With r2SCAN+rVV10, we obtain for Rb2Zn2SnTe4 (C2/m) an a-axis electron effective mass of 0.23 m₀, a conduction-band effective mass along b of 0.25 m₀ and a me* (⊥ ab) of 21 m₀. Calculations on Mo2RhB2 (Immm) with r2SCAN meta-GGA yield a ΔHf of -0.43 eV atom⁻¹. Calculations on EuCd2P2 (P-3m1) with r2SCAN meta-GGA yield a mean atoms-in-molecules (AIM) basin volume for Eu of 20.2 Å3, a mean atoms-in-molecules (AIM) basin volume for Cd of 20.4 Å3 and a mean atoms-in-molecules (AIM) basin volume for P of 27.4 Å3. With r2SCAN meta-GGA, we obtain for Ca2Rh5InB2 (P4/mbm) a real part of the dielectric function at 633 nm of 0.31 and an ε″(633 nm) of 16. With r2SCAN+U, we obtain for MnIn2GaO6 (P1) an EFG tensor eigenvalue Vzz for Mn of -3.80 ×10²¹ V/m², an EFG asymmetry parameter η at the Mn site of 0.20, an absolute value of the nuclear quadrupole coupling constant of manganese of 30.3 MHz, a highest Mn NQR frequency of 9.03 MHz, an EFG tensor eigenvalue Vzz for Ga of -6.32 ×10²¹ V/m² and an EFG asymmetry parameter η at the Ga site of 0.26. Calculations on SrAg3Al (Cmcm) with r2SCAN meta-GGA yield a R(450 nm) of 62 %, a R(550 nm) of 70 %, a R(633 nm) of 71 % and a R(650 nm) of 71 %. With r2SCAN meta-GGA, we obtain for LiSmO2 (P21/c) a mean atoms-in-molecules (AIM) basin volume for Li of 2.9 Å3, a mean atoms-in-molecules (AIM) basin volume for Sm of 15.1 Å3 and a mean atoms-in-molecules (AIM) basin volume for O of 14.6 Å3. With r2SCAN+rVV10, we obtain for TlBiCl4 (C2/c) an EFG tensor eigenvalue Vzz for Tl of -7.15 ×10²¹ V/m², an EFG asymmetry parameter η at the Tl site of 0.63, an EFG tensor eigenvalue Vzz for Bi of 7.47 ×10²¹ V/m², an EFG asymmetry parameter η at the Bi site of 0.55, an absolute value of the nuclear quadrupole coupling constant of bismuth of 76.3 MHz and a highest Bi NQR frequency of 12.4 MHz.